Computed values

GaSb$_{3}$Se$_{6}$ [P2$_{1}$/m]
functional: HSE06, with r²SCAN's spin-orbit correction
theoretical band gap energy E$_{g}$ of the photodiode material: 0.66 eV

Ca$_{2}$LaZn [Cmcm]
functional: r²SCAN+rVV10
remark: the magnetic order is undecided
largest atomic magnetic moment: 0.14 μB
J$_{s}$: 0.04 T
magnitude of the spin polarisation of the Fermi-level density of states: 48 %

Sr$_{4}$CaSi$_{3}$ (102) [I4/mcm]
functional: DFT-r2SCAN
WF: 2.84 eV

BaMgO$_{2}$ [P3$_{1}$21]
functional: DFT-r2SCAN
ε(0): 12.2

Sb2Te3 [R-3m], (0001) surface
functional: r²SCAN+rVV10
γ$_{surf}$: 0.17 J/m2

Pd$_{2}$B [Pnnm]
functional: DFT-r2SCAN
fraction of the positive contribution to thermal expansion canceled by modes with negative Grüneisen parameters at room temperature (r2SCAN): 0.00 %
mean linear thermal expansion coefficient at room temperature within the full quasi-harmonic approximation (r2SCAN): 9.9 ×10⁻⁶ K⁻¹

SrPbO$_{2}$ [C2/c]
functional: DFT-r2SCAN
heat of formation: -2.08 eV atom⁻¹

Mg$_{2}$Au [P4/mmm]
functional: phonons alone in r²SCAN, at 300 K
r2SCAN electron mean free path at room temperature: 15.3 nm